Bi1 Ge1 Sb1 Te4 (space group R3m, No. 160); optB88-vdW (remark: doubtful: it includes the strain energy of another functional's geometry); E_f: -0.14 eV per atom
Br1 I5 Rb2 Si1 (space group I4mm, No. 107), (100) slab, 15.8 Å thick film; HSE06@PBE; ionization potential (IP): 6.30 eV